First-principles data

Calculations on Cd3 Mg2 Se4 Te1 in Imm2 with HSE06 yield a calculated bandgap of 1.79 eV.
With HSEsol, we obtain for anorpiment (As2S3) in P-1 a calculated bandgap of 2.59 eV. Measurements on As2S3 (amorphous) find an optical gap of 2.41 eV (295 K, Tauc plot).